DFT-r2SCAN predicts that the (103) surface of Au1 Ga8 Mg2 (P4/mmm, no. 123) has a surface energy of 0.5 J/m2.

DFT-r2SCAN gives the (311) surface of DyGa2Sn14 (F-43m) a surface energy of 0.6 J/m2.

DFT-r2SCAN predicts that the (10-14) surface of Cu6 Lu1 O22 Ta7 (R-3, no. 148) (remark: perhaps lowered by a distortion) has a surface energy of 1.2 J/m2.

r2SCAN+rVV10 gives the (001) surface of F1 O1 (C2, no. 5) a surface energy of 0.1 J/m2.

r2SCAN+rVV10 predicts that the (120) surface of Be4 Mg1 Se4 Te1 (I-4, no. 82) has a surface energy of 0.6 J/m2.

DFT-r2SCAN predicts that the (111) surface of anti-bixbyite Mg3N2 has a surface energy of 1.2 J/m2.

r2SCAN+rVV10 gives the (120) surface of O2 Se1 (P212121, no. 19) a surface energy of 0.4 J/m2.

DFT-r2SCAN predicts that the (001) surface of CaPrMgFeO6 (P21) (remark: may be polar) has a surface energy of 1.3 J/m2.

DFT-r2SCAN gives the (10-10) surface of Be1 Li6 O4 (P63mc, no. 186) a surface energy of 0.8 J/m2.

DFT-r2SCAN gives the (0001) surface of LiSiC (P-3m1) a surface energy of 0.2 J/m2.

DFT-r2SCAN predicts that the (11-22) surface of Sn1 Ti1 (P63/mmc, no. 194) has a surface energy of 1.1 J/m2.

DFT-r2SCAN predicts that the (110) surface of MgSb2O6 (P42/mnm) has a surface energy of 1.4 J/m2.

DFT-r2SCAN predicts that the (01-16) surface of F1 Hf4 In2 N8 Na3 (P-3m1, no. 164) has a surface energy of 1.2 J/m2.

DFT-r2SCAN predicts that the (11-22) surface of Ge1 S2 Y3 (P3112, no. 151) has a surface energy of 0.7 J/m2.

DFT-r2SCAN gives the (100) surface of B1 Ga1 Ni3 (Pm-3m, no. 221) (no spin) a surface energy of 1.3 J/m2.

DFT-r2SCAN predicts that the (11-20) surface of Bi1 Dy3 K4 Se8 (R-3m, no. 166) has a surface energy of 0.5 J/m2.

DFT-r2SCAN gives the (011) surface of PrNdW2N6 (P21/m) a surface energy of 0.8 J/m2.

DFT-r2SCAN predicts that the (001) surface of Co2 Fe1 Ni3 Pt3 (C2, no. 5) has a surface energy of 1.9 J/m2.

DFT-r2SCAN gives the (11-22) surface of Ir4 Os1 Pt1 Sb6 Ta3 Y3 (P-62m, no. 189) a surface energy of 1.1 J/m2.

r2SCAN+rVV10 predicts that the (102) surface of As1 Cl1 Zn2 (I-42d, no. 122) has a surface energy of 0.5 J/m2.

DFT-r2SCAN gives the (130) surface of La1 N1 O2 Ti1 (I212121, no. 24) a surface energy of 1.3 J/m2.

DFT-r2SCAN predicts that the (112) surface of O1 Ta8 (I4/mmm, no. 139) has a surface energy of 2.8 J/m2.

DFT-r2SCAN gives the (110) surface of Al3 B1 S6 (Pmn21, no. 31) a surface energy of 0.3 J/m2.

DFT-r2SCAN predicts that the (0001) surface of Al4 F24 K1 Na11 (R3, no. 146) has a surface energy of 0.4 J/m2.

r2SCAN+rVV10 gives the (110) surface of Ga1 In1 Se3 (Cm, no. 8) a surface energy of 0.5 J/m2.

DFT-r2SCAN gives the (2-1-19) surface of As6 Cr1 Si12 (R-3, no. 148) a surface energy of 0.5 J/m2.

DFT-r2SCAN gives the (100) surface of Ag1 Ge1 In1 Te4 (I-4, no. 82) a surface energy of 0.3 J/m2.

DFT-r2SCAN gives the (111) surface of Ge1 O13 Pb2 Ta4 (P21, no. 4) a surface energy of 1.0 J/m2.

DFT-r2SCAN gives the (001) surface of Co1 Ni1 Pt1 Si6 (Imm2, no. 44) (no spin) a surface energy of 1.3 J/m2.

DFT-r2SCAN predicts that the (011) surface of Nb1 O6 Pb1 Sr2 (P21/c, no. 14) has a surface energy of 0.3 J/m2.

r2SCAN+rVV10 predicts that the (100) surface of K2 Mo1 O4 (C2/m, no. 12) has a surface energy of 0.4 J/m2.

DFT-PBEsol gives the (001) surface of Al1 Re1 Ru1 (P4mm, no. 99) a surface energy of 2.9 J/m2.